{"formula": "Pd9Cu2Zn", "sg": "P4/mmm", "case": "Al substituting for Zn, 1 in 4", "xc": "hybrid DFT (HSE06)", "density of states within about 0.4 eV of the Fermi level [states/eV per atom]": 0.656}
{"formula": "Al5Si", "sg": "P31m", "case": "gallium-for-silicon substitution, on 1 of 12 sublattice sites", "xc": "BEEF-vdW", "density of states within about 0.4 eV of the Fermi level [states/eV per atom]": 0.434}
{"formula": "G-phase MnAl12", "case": "silicon-for-manganese substitution, on 1 of 4 sublattice sites", "xc": "DFT (r2SCAN)", "density of states within about 0.4 eV of the Fermi level [states/eV per atom]": 0.375}
{"formula": "TaIrAl2", "sg": "P4/mmm", "xc": "DFT (PBEsol)", "density of states within about 0.4 eV of the Fermi level [states/eV per atom]": 0.262}
{"formula": "ZrFe2OsB2", "sg": "Cmmm", "xc": "DFT (PBEsol)", "density of states within about 0.4 eV of the Fermi level [states/eV per atom]": 0.749, "spin polarisation near the Fermi level [%]": -32.08, "highest zone-centre vibration of the computed cell [cm⁻¹]": 677.3, "largest spin moment on one atom [μB]": 1.111}
{"formula": "Ba2IrAgN", "sg": "P4/mmm", "case": "neutral Ba vacancy, 30-atom cell", "xc": "hybrid DFT (HSE06)", "density of states within about 0.4 eV of the Fermi level [states/eV per atom]": 0.337}
{"formula": "NpSi3", "sg": "P4/mmm", "case": "neutral silicon vacancy (site 2 of 2), periodic cell with 32 atoms", "xc": "DFT (r2SCAN)", "density of states within about 0.4 eV of the Fermi level [states/eV per atom]": 0.611, "spin polarisation near the Fermi level [%]": -1.30, "largest spin moment on one atom [μB]": 3.103}
{"formula": "ordered Hf0.2Zr0.6Ti0.2N", "sg": "I4mm", "case": "sulfur-for-nitrogen substitution (next to 4 Hf and 2 Zr), on 1 of 25 sublattice sites", "xc": "r2SCAN+D3(BJ)", "density of states within about 0.4 eV of the Fermi level [states/eV per atom]": 0.362}
{"formula": "ZrTi2Pt9", "sg": "P4/mmm", "case": "neutral platinum vacancy (site 3 of 4), periodic cell with 24 atoms", "xc": "TM", "remark": "doubtful: the average over energy may be far from the value at the Fermi level itself, and can even change the other way", "density of states within about 0.4 eV of the Fermi level [states/eV per atom]": 0.586}
{"formula": "Sn4S5", "sg": "I4/m", "xc": "revTPSS", "density of states within about 0.4 eV of the Fermi level [states/eV per atom]": 0.400}
{"formula": "TiIr2Ga", "sg": "P4/mmm", "case": "neutral gallium on the titanium site, periodic cell with 32 atoms", "xc": "HISS", "density of states within about 0.4 eV of the Fermi level [states/eV per atom]": 0.236}
{"formula": "Y5S7", "sg": "C2/m", "case": "neutral sulfur vacancy (site 4 of 4), periodic cell with 36 atoms", "xc": "HSE12", "density of states within about 0.4 eV of the Fermi level [states/eV per atom]": 0.125}
{"formula": "SrMg5In2", "sg": "Immm", "case": "neutral In-on-Mg antisite (9-fold site), 24-atom cell", "xc": "hybrid DFT (HSE06)", "density of states within about 0.4 eV of the Fermi level [states/eV per atom]": 0.314}
{"formula": "YGa4Al", "sg": "Pmma", "case": "neutral aluminum self-interstitial, periodic cell with 48 atoms", "xc": "DFT (r2SCAN)", "density of states within about 0.4 eV of the Fermi level [states/eV per atom]": 0.333}
{"formula": "TiNb12Al3", "sg": "Pmmm", "case": "neutral aluminum on the niobium site (site 4 of 5), periodic cell with 32 atoms", "xc": "HISS", "density of states within about 0.4 eV of the Fermi level [states/eV per atom]": 0.757}
{"formula": "Zr3Cr2N5", "sg": "C2/m", "case": "neutral zirconium vacancy (site 2 of 2), periodic cell with 30 atoms", "xc": "SOGGA", "density of states within about 0.4 eV of the Fermi level [states/eV per atom]": 0.263, "spin polarisation near the Fermi level [%]": -7.62, "net spin moment of the cell [μB]": 14.27, "largest spin moment on one atom [μB]": 2.433}